Calculated properties

Q: What does HISS give for substitutional Fe in Ge (μ_tot(q = -1) = 5 μB, μ_tot(q = -2) = 4 μB) (remark: such values missed their lab check)?
A: The vertical emission energy for radiative electron capture at charge state -1 is 0.58 eV, the vertical optical ionization energy, electron to the conduction band, initial charge state -2 is 0.65 eV, the vertical emission energy for radiative hole capture at charge state -2 is 0.42 eV and the E_opt (vertical), hole photoionization to the valence band from charge -1 is 0.48 eV.

Task: estimate the r²SCAN molecular dynamics result for one impact of a neutral 15 eV Ar atom on fluorinated monoclinic HfO2(-111), with 18.3 F per nm² (incident along the normal, aimed at a point 0.1 Å from the highest Hf atom, on a line that passes 0.54 Å from F 1.8 Å above the top and 0.10 Å from Hf at the top, slab at 0 K) (remark: not checked against measurements; one trajectory, not a mean).
Answer: number of the slab's bonds left broken (between the atoms that remain, after relaxing) 6 and number of new bonds in the slab (between the atoms that remain, after relaxing) 5

Task: estimate the a collision-limit estimate on ωB97M(2)//PBE0-D3(BJ) result for the gas-phase reaction ZnMe(nPr) → ZnMe + nPr (remark: not checked against measurements).
Answer: common logarithm of an upper bound on the high-pressure-limit rate constant in s⁻¹ at 200 °C -13.9, common logarithm of an upper bound on the high-pressure-limit rate constant in s⁻¹ at 300 °C -8.2 and common logarithm of an upper bound on the high-pressure-limit rate constant in s⁻¹ at 400 °C -4.2

Q: What does rev-vdW-DF2 give for O-covered CoSi2(110) surface with Co/Si termination (atomic O adlayer) (1.21 nm² of surface per periodic cell) (remark: not checked against measurements; the surface itself rearranges; at best metastable in rev-vdW-DF2; the program warned about an electronic state; may be far too high, as forms that rebuild the surface were set aside)?
A: The integral formation energy per adsorbate at 19.8 nm⁻², referred to gaseous O2 is -3.21 eV.

Q: What does r²SCAN give for an O atom (bonded to 2 Ga and 1 Zn; 3.76 Å from the defect) at interstitial H (charge -1; as a hydroxyl; nearest metals Zn at 2.5 Å, Zn at 2.6 Å, Zn at 2.7 Å, Ga at 2.8 Å and Ga at 2.8 Å) in In-Ga-Zn oxide (amorphous, 1:3:6 metal atomic ratio) (remark: not checked against measurements; a learned potential made the glass; metals trap two of the electrons, and in HSE06 such forms are almost never as stable as charge +1; without the cell's charged background, about 0.2 eV higher per unit of positive charge; with the core hole its sign may differ)?
A: The O 1s BE shift (initial state only) vs. mean O BE of the defect-free film is 0.38 eV and the initial-state contribution to the O 1s binding energy shift, referenced to the same atom with no defect present is -0.15 eV.

Task: estimate the PBE0-D3(BJ)//ωB97X-D3(BJ) result for the insertion channel of the gas-phase SiF2 + Zn(CH3)2 reaction leading to Zn(SiF2CH3)(CH3).
Answer: molar reaction enthalpy ΔrH at T = 298 K -180.4 kJ mol⁻¹

Task: estimate the r²SCAN result for a Zn atom (bonded to 4 O; 3.89 Å from the defect) at an O vacancy holding two H (charge 0; as two H on metals; the missing O was bonded to 1 In, 1 Ga and 2 Zn; nearest metals Ga at 1.8 Å, Zn at 2.0 Å, In at 2.2 Å, Zn at 2.3 Å and In at 3.6 Å) in amorphous InGaZnO4 quenched at 270 K/ps (remark: such values missed their lab check; a learned potential made the glass).
Answer: ⁶⁷Zn quadrupolar coupling constant C_Q 24.5 MHz and electric-field-gradient (EFG) asymmetry η 0.24

Task: estimate the transition-state theory with Eckart tunneling on r²SCAN-D4//ωB97X-D3(BJ) result for the gas-phase silylation Zn(C2H5)2 + SiH2Cl2 → Zn(SiHCl2)(C2H5) + C2H6 (remark: not checked against measurements).
Answer: decadic logarithm of the reaction rate constant in cm³ per molecule per second at 100 °C in the high-pressure limit -32.4, decadic logarithm of the reaction rate constant in cm³ per molecule per second at 200 °C in the high-pressure limit -28.8, decadic logarithm of the reaction rate constant in cm³ per molecule per second at 300 °C in the high-pressure limit -26.4 and decadic logarithm of the reaction rate constant in cm³ per molecule per second at 400 °C in the high-pressure limit -24.7

Q: What does rev-vdW-DF2 give for Al(CH3) adsorbed on Al/Ir-terminated IrAl(110) (remark: this method missed its lab check)?
A: The formation energy referenced to solid Al and gas-phase CH4 and H2 is -1.29 eV.

Task: estimate the r²SCAN+rVV10 result for monoclinic (P21/c) HfO2 with Er on 6.25% of the cation sites and compensating vacancies on 1.56% of the O sites (clamped to the polar phase's (001) plane at -2% biaxial strain, in its own lowest orientation, one quasi-random Hf30Er2O63 cell).
Answer: volume per cation 33.64 Å^3 and σin-plane, mean (+ tensile, − compressive) -10.1 GPa

Task: estimate the r²SCAN+rVV10 result for an unsupported 6-cation-layer (001) slab cleaved from ferroelectric o-Hf0.5Zr0.5O2 (Pca21) (polar axis c, Hf and Zr in alternate planes, 1×2 cell, with 2 × (OH⁻ added on the positive face and H⁺ added on the negative face), doped with 1 Sr for Hf and 1 O vacancy per 53 Å² cell, dopants in the outermost cation layer at the polarization's positive face) (remark: not checked against measurements; includes a lasting rearrangement of the host; sensitive to the arrangement of H; the k-mesh can miss a band edge).
Answer: IP of the P+ surface 7.06 eV, ionization potential of the negatively polarized surface 5.54 eV, electron affinity of the positive polar surface 3.21 eV, electron affinity χ of the negatively poled surface 1.68 eV and calculated VBM–CBM gap (counting any surface states) 3.85 eV

Task: estimate the r²SCAN + T-matrix and Boltzmann transport result for Cu substituting for Si in 4H-SiC (4H crystal, h site of the Si sublattice, uncharged defects, spin 2S = 3, n_def = 1×10²⁰ cm⁻³, mean over all directions) (remark: this method missed its lab check; leaves out scattering by the defect's spin or reorientation).
Answer: κph at 300 K for a 20 nm phonon-boundary scattering length 24.8 W/m-K, κph at 300 K for a 100 nm phonon-boundary scattering length 52.3 W/m-K and κph at 300 K for a 1000 nm phonon-boundary scattering length 93.1 W/m-K

Q: What does PBEsol ΔSCF on r²SCAN+rVV10 geometries give for a C atom (in C4CrO4; bonded to O and Cr, and to 2 Ru of the surface) of reacted Cr(CO)6 (split into C4CrO4 (on Ru) and 2 × CO (on Ru)) on adsorbate-free Ru (0001) facet (at a coverage of 0.99/nm²) (remark: its lab check passed, but had no case like this; other products may be lower)?
A: The C 1s BE (vs. EF, one-point calibration to experiment) is 285.05 eV.

Q: What does HSE06 + Boltzmann transport with a constant mean free path give for C14 ReBe2 (structure optimized with r2SCAN) (remark: the same calculation in r2SCAN missed its lab check)?
A: The apparent carrier density 1/(e·abs(⟨RH⟩)) at 295 K is 10.0 ×10²² cm⁻³ and the Hall mobility at 295 K normalized to a 1 nm mean free path is 0.657 cm² V⁻¹ s⁻¹.

Q: What does DD-PBE0 give for oxygen vacancy in amorphous mixed In–Ga oxide, metal ratio In:Ga = 3:1 (180-atom supercell, sample 3) (remark: a learned potential made the glass; not checked against measurements)?
A: The (+2/0) charge transition level below the conduction band minimum, between the most stable site of each charge state is -0.08 eV.

Q: What does rev-vdW-DF2//r²SCAN+rVV10 give for trisilylamine adsorbed on Si(111), with one H on each top Si atom (adsorbed without dissociation, 0.87/nm²) (remark: not checked against measurements)?
A: The adsorption energy E_ads (negative = exothermic) is -0.36 eV.

Q: What does rev-vdW-DF2 give for *MoO2F2 + *H → *MoO2F + *HF on Mo(110) (remark: this method missed its lab check; only an estimate, as no saddle converged)?
A: The reaction barrier referenced to the separately adsorbed reactants is 1.94 eV.

Q: What does RPBE give for Cu in Fm-3m (under (111)[-1-12] shear, all other stress components relaxed)?
A: The Cauchy shear stress τ under 1.4% shear deformation is 0.46 GPa, the Cauchy shear stress τ under 3.5% shear deformation is 1.23 GPa, the Cauchy shear stress τ under 7% shear deformation is 2.69 GPa and the Cauchy shear stress τ under 10.5% shear deformation is 4.25 GPa.

Q: What does B2GP-PLYP-D3(BJ)//ωB97X-D3(BJ) give for the gas-phase dissociative ionization e⁻ + Te(NMe2) → Te⁺ + NMe2 + 2 e⁻ (remark: not checked against measurements)?
A: The thermochemical onset at 0 K is 10.80 eV.

Q: What does binary-encounter-Bethe (BEB) theory on Hartree-Fock orbitals with an ωB97M-V threshold give for gaseous SiH2Br (name: bromosilyl radical) (remark: not checked against measurements)?
A: The σ_ion (total, electron impact, 10 eV) is 0.202 Å², the σ_ion (total, electron impact, 12 eV) is 0.572 Å², the σ_ion (total, electron impact, 15 eV) is 1.81 Å², the σ_ion (total, electron impact, 20 eV) is 3.95 Å², the σ_ion (total, electron impact, 30 eV) is 6.53 Å² and the σ_ion (total, electron impact, 50 eV) is 8.12 Å².

Task: estimate the r²SCAN+rVV10 result for rutile-phase TiO2 containing 4 Al in place of Ti and 2 vacant O sites per 16 formula units (lowest in energy of the arrangements tried, relaxed to σij = 0, C2/m space group) (remark: not checked against measurements).
Answer: effective coordination number (ECoN) of Al 5.9, maximum Al displacement from the ideal position 0.07 Å and maximum O displacement from the ideal position 0.18 Å

Q: What does rev-vdW-DF2 give for SiCl3N(CH3)2 adspecies on the Si termination of Mo3Si(110) (remark: this method missed its lab check on binding energies; an adsorbed state has a lower form, perhaps behind a barrier)?
A: The adsorption Gibbs free energy ΔG_ads(T, p) at T = 200 °C and p = 10 Pa, harmonic approximation is 0.56 eV, the adsorption Gibbs free energy ΔG_ads(T, p) at T = 300 °C and p = 10 Pa, harmonic approximation is 0.83 eV and the adsorption Gibbs free energy ΔG_ads(T, p) at T = 400 °C and p = 10 Pa, harmonic approximation is 1.10 eV.

Task: estimate the r²SCAN-D4//ωB97X-D3(BJ) result for the gas-phase dissociative ionization e⁻ + Se(NMe2)(OH) → Se(OH) + NMe2⁺ + 2 e⁻ (remark: not checked against measurements; a ground state's spin is unsure; the ion is taken intact, though it has a lower isomer).
Answer: thermochemical onset at 0 K 10.68 eV

Q: What does r²SCAN+rVV10 give for an O atom (bonded to C, and to Ga of the surface; accepting an H bond from O) of intact adsorbed acetylacetone (enol) on pristine GaAs (110) facet (at a coverage of 0.74/nm²)?
A: The d(O–C) is 1.28 Å, the adsorbate–surface O–Ga bond length is 2.04 Å, the length of the hydrogen bond accepted from oxygen, measured between H and the acceptor is 1.64 Å and the height h above the top non-H atom of the adsorbate-free slab is 1.2 Å.

Q: What does r²SCAN give for SiGe:Sb (F-43m, N_Sb = 8.7×10²⁰ cm⁻³, 3.7% of Ge sites) (atomically ordered alloy, neutral dopants on a regular lattice, r2SCAN cell of the dopant-free crystal) (remark: not checked against measurements)?
A: The change in the Fermi level's height above the CBM on including SOC (rigid bands of the undoped host filled with as many electrons) is 0.000 eV.

Task: estimate the transition-state theory on ωB97M-V//r²SCAN+rVV10 result for H2 adsorbed on a full inhibitor layer of (diethylamino)trimethylsilane (bound by SiMe3(NEt2) + H* → SiC3H9* + C4H11N; 0.7 per nm²) on methylated amorphous SiO2 with 2.8 Si-CH3/nm² and 1.4 OH/nm² (model of SiOCH) (cell footprint 1.45 nm²) (remark: r2SCAN+rVV10 missed its lab check on layers' densities and losses; one patch of a glass that a learned potential made; the slab may have a lower form).
Answer: lg(k_des/s⁻¹), molecular desorption, T = 150 °C 12.8, lg(k_des/s⁻¹), molecular desorption, T = 250 °C 12.8, lg(k_des/s⁻¹), molecular desorption, T = 350 °C 12.8 and lg(k_des/s⁻¹), molecular desorption, T = 450 °C 12.7

Q: What does r²SCAN-D4//PBE0-D3(BJ) give for gaseous NbCl5 (10 Pa in N2 carrier gas at 100 Pa) (remark: not checked against measurements)?
A: The log₁₀ of the equilibrium monomer fraction on a formula-unit basis at 100 °C is 0.0, the log₁₀ of the equilibrium monomer fraction on a formula-unit basis at 200 °C is 0.0, the log₁₀ of the equilibrium monomer fraction on a formula-unit basis at 300 °C is 0.0 and the log₁₀ of the equilibrium monomer fraction on a formula-unit basis at 400 °C is 0.0.

Q: What does HISS give for a vacant Si site near the interface between a pseudomorphic Si0.5Ge0.5 layer and its Si(001) substrate (4.9 Å into Si0.5Ge0.5 from interface no. 1, site having 2 Ge and 2 Si atoms as bonding partners) (remark: one site in one model; shallow levels aren't counted)?
A: The stable charge state at the VBM of Si0.5Ge0.5 is 0.00 e and the stable charge state at the CBM of Si0.5Ge0.5 is -2 e.

Task: estimate the r²SCAN ΔSCF on r²SCAN+rVV10 geometries result for a Cl atom (bonded to Al; accepting an H bond from O; one of 3 alike) of intact adsorbed AlCl3 on TiN(111), with a full layer of O in the places of the next N, and H on one O in three (coverage 1.08 per nm²) (remark: not checked against measurements; an idealized termination).
Answer: ΔEB(Cl 2p3/2) relative to Al-bonded Cl in AlCl3 gas with the surface's pre-adsorption work function added -3.33 eV, initial-state part of BE(Cl 2p3/2) + Φ(adsorbate-free surface) − BE(2p3/2 of Al-bonded Cl in AlCl3 gas) -1.75 eV and Cl 2p3/2 core-level shift minus its initial-state part, both relative to Cl bonded to Al in gas-phase AlCl3 and with the adsorbate-free surface work function added -1.58 eV

Q: What does r²SCAN+rVV10//rev-vdW-DF2 give for the reaction TiBr4* + H* → TiBr3* + HBr* on Al-terminated γ-TiAl(110) (remark: the same calculation in rev-vdW-DF2 missed its lab check; only an estimate, as no saddle converged; the slab's lower magnetic state isn't used)?
A: The reaction barrier referenced to the separately adsorbed reactants is 2.18 eV.

Q: What does ωB97X-D3(BJ) give for gaseous IrH2 (name: iridium dihydride)?
A: The harmonic vibrational frequency of mode 1 of 3 (ascending order) is 705 1/cm, the harmonic vibrational frequency of mode 2 of 3 (ascending order) is 2372 1/cm and the harmonic vibrational frequency of mode 3 of 3 (ascending order) is 2416 1/cm.

Q: What does LDA on r²SCAN+rVV10 geometries give for w-BN with a 180° domain wall on (10-10) (IDB* (zigzag) inversion domain wall, biaxial strain -2% normal to the polar axis) (remark: not checked against measurements)?
A: The domain wall energy density is 955.6 mJ/m².